Formula, Symmetry, Case, Functional, Remark, Electron affinity χ [eV]
Rb2AgTaS4, Fddd, "(010) surface, 6.8 Å film", GGA-PBEsol, -, 2.41
C3NH5Br, -, "I substituting for Br in a sheet, 16.7% I", sX-LDA, doubtful: the cell isn't fully relaxed, 2.78